crystal & symmetry & system & functional & Bader charge of one P atom 4.4 Å from the defect center [e] & average Bader charge of 2 In atoms 4.5 Å from the defect center [e] & average Bader charge of 4 In atoms 5.4 Å from the defect center [e] & Bader charge of one In atom 6.1 Å from the defect center [e] \\
\hline
zinc-blende InP & F-43m & Sn on In's site next to a vacancy of In, charge -2 & DFT (r2SCAN) & -0.84 & 0.79 & 0.79 & 0.79 \\